C2HgN2 (I-42d), at 6 GPa / MN12-SX / calculated band gap 5.78 eV
Sn5Ge3O8 (P4mm), P4mm order with 50% unlike pairs / DFT-LDA / calculated band gap 0.34 eV